DFT results

Within DFT (r2SCAN), a Zn atom (neighbours O at 1.86, 1.97 and 2.12 Å; H at 1.78 Å; nearest metal In at 3.02 Å; 1.78 Å from the defect) at an O vacancy holding one H (charge 0; as H on metal; the missing O was bonded to 1 In, 1 Ga and 2 Zn; nearest metals Ga at 2.0 Å, Zn at 2.2 Å, In at 2.3 Å, Zn at 2.4 Å and In at 3.5 Å) in amorphous InGaZnO₄ (remark: not checked against measurements; a learned potential made the glass; it may ionize in a larger cell; the isotropic part lacks core polarization; this form is never the stable one in HSE06) is found to have an A_iso(⁶⁷Zn) of 12.7 MHz, a ⁶⁷Zn hyperfine tensor eigenvalue closest to zero of 11.1 MHz, a principal ⁶⁷Zn HFCC (middle in magnitude) of 11.6 MHz and a zinc-67 principal hyperfine parameter A of largest magnitude of 15.4 MHz.